Relaxed structures from a DFT study of the aqueous cleavage of the Si-N bond of Si(NHSiH3)(NH2)2-NH2 (a cluster model of silicon nitride) by HF with HCl; 3 further explicit waters, its parts already together

They can include metastable forms and fragments. Learned potentials proposed many of the starting structures.

The reactants' complex (1 Cl, 1 F, 18 H, 4 N, 3 O and 2 Si atoms, singlet), relaxed in B3LYP-D4 in a continuum of water:
29
pbc="F F F"
N 0.88 0.591 1.081
Si -0.328 -0.733 0.811
N -1.009 -0.218 -0.781
N 0.566 -2.153 0.729
Si 0.123 -3.825 0.948
N -1.615 -0.758 1.876
F 0.104 2.975 0.402
Cl 3.321 -0.742 -0.514
O 1.101 0.374 -2.468
O -2.226 2.28 -0.478
O 1.25 3.064 -1.933
H 1.15 0.643 2.072
H 0.551 1.582 0.804
H -0.242 -0.026 -1.491
H -1.625 -0.936 -1.184
H 1.533 -2 0.396
H -1.331 -3.883 1.216
H 0.444 -4.602 -0.274
H 0.863 -4.421 2.088
H 0.709 3.619 -2.514
H -1.555 -1.185 2.798
H -1.574 0.673 -0.707
H 1.763 0.387 0.556
H 1.166 1.355 -2.342
H 1.871 0.012 -1.972
H 0.797 3.091 -1.044
H -2.421 -0.144 1.783
H -2.881 2.325 0.235
H -1.385 2.656 -0.093

The products' complex (1 Cl, 1 F, 18 H, 4 N, 3 O and 2 Si atoms, singlet), relaxed in B3LYP-D4 in a continuum of water:
29
pbc="F F F"
N 1.455 -1.188 -0.221
Si -0.275 -0.959 -0.113
N -0.042 -0.155 1.681
N -1.362 -2.141 0.537
Si -2.174 -3.384 -0.346
N 1.038 2.68 -0.83
F -0.495 -1.58 -1.703
Cl 1.126 2.944 2.323
O -0.9 0.552 -0.574
O 3.002 0.789 -1.477
O -1.868 2.623 1.13
H 1.741 -1.944 -0.843
H 2.432 0.08 -1.061
H 0.52 0.712 1.705
H 0.397 -0.804 2.343
H -1.556 -2.137 1.536
H -3.111 -2.863 -1.377
H -1.249 -4.328 -1.025
H -2.973 -4.161 0.638
H -1.013 2.807 1.573
H 0.223 2.04 -0.855
H -0.946 0.101 2.091
H 1.988 -1.264 0.645
H -1.648 1.898 0.508
H -1.294 0.539 -1.459
H 1.865 2.139 -1.172
H 1.185 2.95 0.169
H 0.87 3.508 -1.408
H 3.065 0.545 -2.413

An intermediate (1 Cl, 1 F, 18 H, 4 N, 3 O and 2 Si atoms, singlet), relaxed in B3LYP-D4 in a continuum of water:
29
pbc="F F F"
N -1.061 0.717 0.541
Si 0.103 -0.363 -0.408
N 0.118 -1.567 1.122
N -0.623 -1.493 -1.468
Si -1.154 -3.142 -1.314
N 0.158 1.032 -1.749
F 0.438 2.356 1.963
Cl -2.912 2.002 -1.723
O 1.728 -0.206 -0.112
O 1.028 0.17 3.251
O 1.347 3.25 -0.301
H -1.72 1.227 -0.09
H -0.523 1.439 1.115
H -0.784 -1.965 1.403
H 0.767 -2.352 0.998
H -0.791 -1.138 -2.411
H -0.031 -4.049 -0.961
H -2.18 -3.283 -0.249
H -1.727 -3.542 -2.618
H 2.316 3.23 -0.288
H -0.791 1.323 -2.057
H 0.475 -1.037 1.948
H -1.652 0.209 1.208
H 1.067 2.949 0.609
H 1.988 0.107 3.365
H 0.874 1.051 2.809
H 0.685 0.758 -2.585
H 2.244 0.429 -0.628
H 0.615 1.887 -1.368

An intermediate (1 Cl, 1 F, 18 H, 4 N, 3 O and 2 Si atoms, singlet), relaxed in B3LYP-D4 in a continuum of water:
29
pbc="F F F"
N 1.15 0.542 -1.609
Si 0.4 -0.731 -0.318
N -0.452 -2.128 0.781
N 1.85 -0.704 0.705
Si 2.221 0.434 1.927
N -1.23 -0.85 -1.462
F 1.004 -1.99 -1.303
Cl -1.195 1.605 -3.674
O -1.725 -0.09 2.817
O -0.364 0.522 0.582
O -1.588 2.611 -0.746
H 1.507 1.365 -1.116
H 0.521 0.899 -2.35
H -1.183 -2.684 0.327
H -0.871 -1.731 1.632
H 2.564 -1.404 0.511
H 2.237 1.847 1.451
H 1.313 0.402 3.107
H 3.592 0.131 2.431
H -1.288 -1.751 -1.946
H -1.105 3.443 -0.626
H 0.265 -2.791 1.089
H 1.953 0.119 -2.083
H -1.295 -0.125 -2.199
H -2.665 -0.085 2.582
H -1.258 0.229 2
H -0.783 1.271 0.1
H -1.492 2.399 -1.706
H -2.084 -0.754 -0.905

An intermediate (1 Cl, 1 F, 18 H, 4 N, 3 O and 2 Si atoms, singlet), relaxed in B3LYP-D4 in a continuum of water:
29
pbc="F F F"
N 0.188 -0.426 -1.435
Si 0.046 0.585 0.125
N -1.122 0.182 1.288
N 1.242 1.806 0.246
Si 2.509 1.986 1.421
N -1.245 1.702 -0.798
F -1.514 -2.427 -1.015
Cl 3.255 -1.458 -1.077
O 1.197 -0.684 0.914
O -0.121 -2.883 1.094
O -3.165 -0.427 -1.484
H -0.45 -1.271 -1.364
H -0.062 0.063 -2.3
H -2.069 0.549 1.292
H -0.952 -0.447 2.065
H 1.067 2.657 -0.288
H 3.663 1.09 1.17
H 2.971 3.393 1.338
H 2.022 1.717 2.798
H -0.88 2.174 -1.633
H -1.617 2.439 -0.19
H -2.625 -1.235 -1.271
H 1.155 -0.785 -1.565
H 2.009 -0.918 0.357
H 0.727 -1.586 1.075
H -0.705 -2.795 0.277
H -2.049 1.116 -1.102
H 0.439 -3.658 0.935
H -3.914 -0.456 -0.872

An intermediate (1 Cl, 1 F, 18 H, 4 N, 3 O and 2 Si atoms, singlet), relaxed in B3LYP-D4 in a continuum of water:
29
pbc="F F F"
N 0.121 0.639 1.322
Si -0.777 -0.55 0.213
N -2.126 -0.795 1.618
N -0.256 -2.179 0.337
Si 0.505 -3.181 -0.863
N -1.948 0.119 -0.816
F 0.156 3.052 0.203
Cl 3.175 -0.103 0.354
O 0.543 -0.215 -1.065
O 2.784 3.092 0.621
O 0.452 2.086 -2.118
H -0.204 0.692 2.293
H 0.079 1.626 0.922
H -2.859 -1.448 1.318
H -1.745 -1.179 2.491
H -0.619 -2.716 1.124
H -0.153 -3.048 -2.188
H 1.946 -2.884 -1.042
H 0.363 -4.581 -0.393
H -0.331 2.243 -2.667
H -1.754 0.415 -1.767
H -2.605 0.077 1.873
H 1.131 0.404 1.358
H 0.485 0.688 -1.58
H 1.487 -0.259 -0.712
H 0.289 2.574 -1.247
H -2.938 0.162 -0.597
H 2.991 2.138 0.535
H 1.806 3.132 0.473

An intermediate (1 Cl, 1 F, 18 H, 4 N, 3 O and 2 Si atoms, singlet), relaxed in B3LYP-D4 in a continuum of water:
29
pbc="F F F"
N 0.766 -0.79 -1.432
Si 0.72 -0.321 0.491
N 0.494 0.082 2.424
N 2.29 0.43 0.439
Si 2.692 2.101 0.574
N 0.51 -1.978 0.856
F -1.62 -2.409 -2.207
Cl -0.985 1.787 -2.637
O -0.53 0.766 0.249
O -3.023 -0.469 -1.97
O -3.086 -0.093 0.719
H -0.006 -1.412 -1.717
H 1.637 -1.263 -1.693
H 0.57 1.085 2.615
H 1.202 -0.38 3.003
H 3.012 -0.132 -0.015
H 1.882 2.708 1.661
H 2.43 2.894 -0.66
H 4.135 2.238 0.893
H -2.169 0.273 0.686
H 0.456 -2.35 1.799
H -0.422 -0.209 2.781
H 0.686 0.044 -2.029
H -3.644 0.64 1.023
H -0.682 1.112 -0.665
H -2.24 -1.591 -2.108
H 0.529 -2.718 0.161
H -3.161 -0.332 -0.994
H -2.445 0.288 -2.246

An intermediate (1 Cl, 1 F, 18 H, 4 N, 3 O and 2 Si atoms, singlet), relaxed in B3LYP-D4 in a continuum of water:
29
pbc="F F F"
N -0.902 1.4 0.443
Si -0.594 -0.422 -0.203
N 0.718 0.142 -1.219
N -2.225 -0.587 -0.767
Si -3.608 0.455 -0.806
N -0.192 -2.283 -0.796
F 3.714 1.195 1.51
Cl 2.052 -2.995 1.53
O -0.22 -0.823 1.37
O 1.402 2.617 1.689
O 3.108 -0.523 -0.008
H -1.595 1.442 1.196
H -1.195 2.075 -0.272
H 0.774 1.142 -1.411
H 0.863 -0.35 -2.101
H -2.441 -1.489 -1.19
H -4.707 -0.282 -1.472
H -4.045 0.859 0.557
H -3.338 1.713 -1.553
H -0.167 -2.402 -1.814
H -0.887 -2.948 -0.443
H 2.248 -0.243 -0.458
H -0.03 1.789 0.858
H 0.41 -1.563 1.522
H 3.448 0.413 0.836
H 1.572 3.485 1.293
H 0.712 -2.614 -0.424
H 2.26 2.14 1.631
H 2.865 -1.34 0.501
